First-principles data

With HISS, we obtain for In on Si's site near the interface of pseudomorphic Si0.75Ge0.25 on Si(001) (3.4 Å into the Si from interface 1) (remark: one site in one model; one charge is only metastable; the same calculation in HSE06 missed its lab check) a defect transition level (0/-1) above E_V of Si0.75Ge0.25 of -0.08 eV.
Calculations on P_Si + H near the HfO2/SiO2/Si0.75Ge0.25(001) interface, Si0.75Ge0.25 pseudomorphically strained to Si (2.1 Å into the Si0.75Ge0.25 from interface 1, the upper (001) face of Si0.75Ge0.25 against SiO2) with r2SCAN (remark: one site in one model; one charge is only metastable; a lower electronic state wasn't relaxed; includes a wider rearrangement of the stack; its depth differs with its charge; the same calculation in HSE06 missed its lab check) yield a defect transition level (+2/+1) above E_V of Si0.75Ge0.25 of -0.20 eV and a defect transition level (+2/0) above E_V of Si0.75Ge0.25 of -0.56 eV.